Q: What does BEEF-vdW on rescaled rev-vdW-DF2 geometries give for an interstitial N atom in the subsurface layers of the Si/Ti-terminated TiSi(210) slab (axes b < c < a, 1.0 N atoms/nm², most stable site 2.15 to 4.3 Å deep) (remark: the same calculation in rev-vdW-DF2 missed its lab check on pure metals)?
A: The absorption energy of N relative to NH$_{3}$(g) − 3/2 H$_{2}$(g) (negative = exothermic) is 1.14 eV and the E − E(N on surface) is 1.36 eV.

Task: estimate the r²SCAN+rVV10 on rescaled rev-vdW-DF2 geometries result for subsurface interstitial Cl under the Mo(111) surface (1.9 Cl atoms/nm², most stable site 2.15 to 4.3 Å deep) (remark: the same calculation in rev-vdW-DF2 missed its lab check on pure metals).
Answer: Cl absorption energy relative to gas-phase HCl − ½ H$_{2}$ (negative = exothermic) 6.32 eV and E − E(Cl on surface) 8.64 eV

Q: What does RPBE on rescaled rev-vdW-DF2 geometries give for subsurface F_i below the stepped Ir(211) surface (F areal density 1.4 nm⁻², energetically preferred site between 2.15 and 4.3 Å deep) (remark: the same calculation in rev-vdW-DF2 missed its lab check on pure metals; metastable, as a structure with a displaced host atom lies over 1 eV lower)?
A: The F absorption energy relative to gas-phase HF − ½ H$_{2}$ (negative = exothermic) is 6.86 eV and the E − E(F on surface) is 7.04 eV.